DFT results

Task: estimate the r2SCAN meta-GGA result for the (100) surface of AgMgVO4 (space group Pnma) (ending in half a plane of Mg over 3 O).
Answer: outward shift δz of outer Mg atoms with respect to mid-slab -0.97 Å

Task: estimate the HSE06 hybrid DFT result for the (2 0 1) surface plane of Ca2Ge7O16 (space group P-4b2) (outermost layer O, subsurface GeO, O, O and GeO, from the bulk band edges).
Answer: electron affinity (EA) 3.28 eV